Computed values

Mo8SiGe3 [P422]; MACE-MPA-0 (machine-learned potential); lowest zone-center optical phonon frequency (negative if imaginary): 59.84 cm⁻¹
Nb₅Si [Cmmm, No. 65]; HSE06; E_form: -0.26 eV atom⁻¹
Mg₂Ge₂As₃P [C2, No. 5]; HSEsol (remark: doubtful: it includes the strain energy of another functional's geometry); MgGeP₂–MgGeAs₂ mixing energy (I-42d endmembers as reference): 2.004 meV per atom
Li2AcAlTeSe2S [P1]; PBE0 (remark: doubtful: it includes the strain energy of another functional's geometry); Li₂AcAlSe₃S–Li₂AcAlTe₃S mixing energy (Cm endmembers as reference): 9.243 meV per atom
HfZrTiS₆ [P312, No. 149], keeping the HfZrTiSe₆ lattice; HSE06+D3(BJ); calculated minimum direct energy gap: 1.980 eV
SrAg₂GaIn [Imm2, No. 44]; PBEsol; lowest zone-center optical phonon frequency (negative if imaginary): 51.45 cm⁻¹; electron-phonon coupling constant λ: 0.533; electron MFP at 300 K: 6.527 nm
VSe4 [P4/mcc]; HSEsol; DOS within ~0.2 eV of E_F: 0.209 states/eV per atom
Hg2Te2SeS3 [Cm]; HLE16; hole eff. mass (directional harmonic avg.): 0.840 m_e
Fe₂Co [Cmmm, No. 65]; PBEsol; atomic volume: 11.0 Å^3/atom
CuSi2P3 [Imm2]; PET-OMAD-S (machine-learned potential); atomic volume: 17.7 Å^3/atom
CsKHgTe [F-43m, No. 216]; r2SCAN (remark: without LO-TO splitting); highest optical phonon frequency at Γ: 84 cm⁻¹
Mg₂CdZnTe₄ [Pmm2, No. 25], +2.25% shear deformation between [010] and [100]; r2SCAN; lowest zone-center optical phonon frequency (negative if imaginary): 36.75 cm⁻¹; mean high-frequency relative permittivity: 6.177; n_∞ (orientational average): 2.485
HfSn₃S₇Se [R3m, No. 160]; PBEsol; effective mass of electrons: 0.42 m_e
Zr₅Zn [P-62m, No. 189]; r2SCAN; lowest zone-center optical phonon frequency (negative if imaginary): 71.62 cm⁻¹
orthorhombic LaGaO3 [Pnma], +1.5% shear strain between [001] and [010]; HSE06 (remark: without LO-TO splitting); highest optical phonon frequency at Γ: 710 cm⁻¹
Ba₂GaNbO₆ [Fm-3m, No. 225], +3% biaxial (111) strain at constant perpendicular cell length; HISS; calculated band gap E_g: 5.28 eV
La2Mn2O3Te2 [I4/mmm], -0.8% biaxial strain in the (100) plane; LDA+U; calculated band gap E_g: 1.44 eV
Cu₃C [R-3c, No. 167], keeping the Ni₃C lattice; r2SCAN; mean nearest-neighbour (NN) spacing: 1.885 angstrom; mean bond length between the Cu site and its 2 nearest neighbours: 1.885 angstrom
BaAgBr3 [C2/m]; r2SCAN; mean high-frequency relative permittivity: 3.450; n_∞ (orientational average): 1.857
two-layer pseudowollastonite (CaSiO₃), -1% biaxial strain parallel to (001); MACE-MPA-0 (machine-learned potential); total energy per atom referenced to zero strain: 0.919 meV per atom; mean in-plane stress (negative in compression): -1.086 GPa
Ba₂CuZnSn₂ [P-6m2, No. 187]; PBEsol; Poisson's ratio (Voigt–Reuss–Hill average): 0.280; aggregate compressional wave velocity V_P: 3.447 km/s; polycrystalline transverse sound velocity: 1.904 km/s; θ_D^el: 203.8 K
Ta₄RhAu₃ [I4/mmm, No. 139]; optPBE-vdW; atomic volume: 17.2 Å^3/atom
Ba₂PbO₄ [Pbam, No. 55]; SevenNet-l3i5 (machine-learned potential) (remark: without LO-TO splitting); highest optical phonon frequency at Γ: 482 cm⁻¹
TiPtS₃Se [P3m1, No. 156]; r2SCAN+D3(BJ); atomic volume: 19.5 Å^3/atom
K₂ThPbSeS₃ [Pm, No. 6]; rev-vdW-DF2; calculated minimum direct energy gap: 2.040 eV
Ge₆S₂Te₃Se [Cm, No. 8]; PBEsol; bulk modulus B_0: 44 GPa
VRu2 [Immm], +0.8% biaxial strain in the (100) plane; r2SCAN; DOS within ~0.2 eV of E_F: 1.290 states/eV per atom; average electron speed at the Fermi level: 3.384 10⁵ m/s; total energy per atom referenced to zero strain: 2.249 meV per atom; mean in-plane stress (negative in compression): 3.600 GPa
Ta₃P₅ [Cmcm, No. 63], +1.5% biaxial strain parallel to (010); HSE06; DOS within ~0.4 eV of E_F: 0.421 states/eV per atom; total energy per atom referenced to zero strain: 5.020 meV per atom; mean in-plane stress (negative in compression): 2.828 GPa
Pt₄NbV₃ [I4/mmm, No. 139]; r2SCAN; DOS within ~0.2 eV of E_F: 0.614 states/eV per atom
LuScV2O8 [I-4]; PBEsol; E_form: -2.97 eV atom⁻¹
InGaAl2N4 [R3m], -3.6% biaxial strain in the (0001) plane; SCAN+rVV10; total energy per atom referenced to zero strain: 42.26 meV per atom; mean in-plane stress (negative in compression): -16.75 GPa
InGa₆P₇ [R3m, No. 160], -2% biaxial strain parallel to (0001); r2SCAN (remark: without LO-TO splitting); highest optical phonon frequency at Γ: 402 cm⁻¹